Computed values

1. Fe2Ni5Al (I4/mmm): r2SCAN net spin moment 1.0 Bohr magnetons per atom
2. SbSe (Imm2): r2SCAN+rVV10 solar absorptance αs (opaque) 53 %, visible light transmittance of a 10 nm film 28 %, bandwidth of hyperbolic dispersion 0.00 eV, mean imaginary part of the interband dielectric function from 800 to 2500 nm 20
3. MgCu5Zn2 (Immm): r2SCAN Im ε_inter at ħω = 3 eV 7.4, Im ε_inter at ħω = 5 eV 5.4
4. LaPdPt2 (R-3m): r2SCAN Pt 5d orbital occupancy per atom 9.0, mean energy of the filled platinum 5d states measured from the Fermi level -3.33 eV
5. C4H14F5N2Sc (Ibam): r2SCAN+rVV10 electric field gradient Vzz at N 2.66 ×10²¹ V/m², EFG asymmetry parameter η at the N site 0.64, unsigned quadrupole coupling constant (QCC) of N 1.31 MHz, highest ν_NQR(N) 1.19 MHz, electric field gradient Vzz at Sc 3.35 ×10²¹ V/m², EFG asymmetry parameter η at the Sc site 0.03
6. AlV2Te4 (Fd-3m): r2SCAN+rVV10 calculated band gap Eg of the nonmetallic spin channel 0.25 eV
7. CsRbAs2S4 (C2): r2SCAN+rVV10 unsigned quadrupole coupling constant (QCC) of Rb 11.0 MHz, highest ν_NQR(Rb) 6.05 MHz
8. La2PtO2 (I4/mmm): r2SCAN electron band mass 0.58 m_0
9. ZrTiCuAu (P4mm): r2SCAN mean atomic volume 17 Å³ per atom
10. TlY2PuO8 (Cmmm): r2SCAN electric field gradient Vzz at Tl -56.0 ×10²¹ V/m², EFG asymmetry parameter η at the Tl site 0.41, electric field gradient Vzz at Y -7.01 ×10²¹ V/m², EFG asymmetry parameter η at the Y site 0.56
11. Rb2Co2PtS4 (Fmmm): r2SCAN b-axis hole effective mass 3.5 m_0, hole effective mass along the a axis 9.3 m_0, hole mass parallel to the c-axis 12 m_0
12. Ba3Sb2O6 (P-1): r2SCAN Pugh's ratio B/G 2.19, P-wave velocity VP 3.59 km s⁻¹, vt 1.91 km s⁻¹, average sound velocity 2.14 km s⁻¹, Debye temp. 233 K, minimum phonon thermal conductivity 0.55 W/m·K
13. NbRu4Ga3 (Pmmm): r2SCAN closest Ru–Ga contact distance 2.61 Å, closest Nb–Ru contact distance 2.63 Å
14. Cr2PaIO8 (Cmmm): r2SCAN electron band mass 0.90 m_0
15. Ba5CaMg3 (P6_3/mcm): r2SCAN electric field gradient Vzz at Ca -1.20 ×10²¹ V/m², EFG asymmetry parameter η at the Ca site 0.27, unsigned quadrupole coupling constant (QCC) of Ca 1.19 MHz, highest ν_NQR(Ca) 0.252 MHz, electric field gradient Vzz at Mg -0.42 ×10²¹ V/m², EFG asymmetry parameter η at the Mg site 0.25
16. BiAuIn4Se8 (R3m): r2SCAN+SOC VB spin splitting 51 meV, conduction-band spin splitting Δc 5 meV